Formula & Case & Functional & Remark & Result \\
\hline
a free-standing (010) film of 6 cation layers cut from monoclinic (P21/c) Hf0.5Zr0.5O2 & Hf and Zr in alternate planes, with 2 NH3 taken up on each face per 27 Å² cell & r2SCAN+rVV10 & not checked against measurements; sensitive to the arrangement of H & change from the bulk in the spacing between cation layers 1 and 2 (counted from the face with the higher vacuum level) 0.0 %; change from the bulk in the spacing between cation layers 2 and 3 (counted from the face with the higher vacuum level) 0.3 %; change from the bulk in the spacing between cation layers 3 and 4 (counted from the face with the higher vacuum level) -0.1 %; change from the bulk in the spacing between cation layers 4 and 5 (counted from the face with the higher vacuum level) 0.2 %; change from the bulk in the spacing between cation layers 5 and 6 (counted from the face with the higher vacuum level) 0.0 % \\
amorphous In-Ga-Zn oxide (In:Ga:Zn = 1:1:2) & O atom (bonded to 1 In and 2 Zn at 1.94 to 2.04 Å), defect-free, quenched sample 1 & LAK on r2SCAN geometries & such values missed their lab check; a learned potential made the glass; the sign means little, as η is near 1 & quadrupole coupling C_Q of ¹⁷O -4.71 MHz \\
3-atom Pt cluster on Ru(0001), with a full layer of H in fcc hollows & lowest form found, including any reaction with the surface & PBEsol & the same calculation in r2SCAN+rVV10 missed its lab check; it reacts with the surface, and a lower structure may well be missing & binding energy per atom against isolated adatoms (positive if bound) 0.89 eV; energy per atom relative to the bulk metal 0.70 eV \\
4H-carborundum & (As_Si + V_Si) complex, 4H polytype, charge -2, spin 1/2, on the quasi-cubic site of Si and the quasi-cubic site of Si, about C1 symmetry, nucleus: Si with 4 C at 1.83 to 1.90 Å, 1.83 Å from the atom with the most spin & PBEsol on HSE06 geometries & the isotropic part lacks core polarization & isotropic ²⁹Si hyperfine coupling a 22.6 MHz; axial ²⁹Si hyperfine coupling b (A∥ = a + 2b) 0.35 MHz \\